Simulation summary

Compound & Symmetry & Case & lab value & Functional & Remark & Result \\
\hline
Mg3Cd3Mn2O8 & Pmm2 & - & - & DFT-PBE & not the ground state & E$_f$ -1.68 eV per atom \\
Mg2Zn3CdO6 & Cm & -1.5% uniaxial strain along [010] & - & DFT-PBEsol & - & calculated E$_g$ 1.10 eV \\
CoSe & No. 194 & -2.4% strain applied along the [0001] axis & unstrained CoSe (NiAs type, P63/mmc): a = 3.629, c = 5.301 Å, density 7.65 g/cm³ & DFT-PBEsol & - & a-axis length 3.576 angstrom; lattice constant c 4.981 angstrom; ρ 8.304 g/cm³; avg. NN distance r$_{NN}$ 2.411 angstrom; shortest bond length from Co to its first coordination sphere 2.411 angstrom; d$_{max}$ from Co to its first coordination shell 2.490 angstrom \\
WTiO$_4$ & No. 65 & +2% strain applied along the [010] axis & - & DFT-PBEsol & - & a-axis length 6.636 angstrom; unit-cell parameter b 6.995 angstrom; lattice constant c 2.814 angstrom; ρ 7.518 g/cm³; avg. NN distance r$_{NN}$ 1.981 angstrom; shortest bond length from Ti to its first coordination sphere 1.957 angstrom \\